PW6B95-D3(BJ)//ωB97X-D3(BJ) run on product complex (PC) for the silylation SnCl2(g) + Si2Cl6(g) → Sn(SiCl3)Cl(g) + SiCl4(g), multiplicity = 1 (remark: not checked against measurements) finished: enthalpy change from the free reactants at 298 K = 3.0 kJ/mol
PW6B95-D3(BJ)//ωB97X-D3(BJ) run on product adduct in the gas-phase ligand-exchange reaction of Rh(CH2CHCH2)3 with TiCl4 to give Rh(CH2CHCH2)2Cl and Ti(CH2CHCH2)Cl3, multiplicity = 1 (remark: not checked against measurements) finished: enthalpy change from the free reactants at 298 K = -37.3 kJ/mol
r2SCAN-D4//ωB97X-D3(BJ) run on reactant adduct in the vapor-phase protolysis step BCl3 + CH3CH2OH → BCl2OCH2CH3 + HCl, multiplicity = 1 (remark: not checked against measurements) finished: enthalpy change from the free reactants at 298 K = -51.9 kJ/mol
PBE0-D3(BJ)//ωB97X-D3(BJ) run on reaction intermediate along the gas-phase insertion pathway from RhCl3 and GeH2 to Rh(GeH2Cl)Cl2, singlet state, old and new bonds both present (remark: not checked against measurements; a ground state's spin is unsure) finished: enthalpy change from the free reactants at 298 K = -328.2 kJ/mol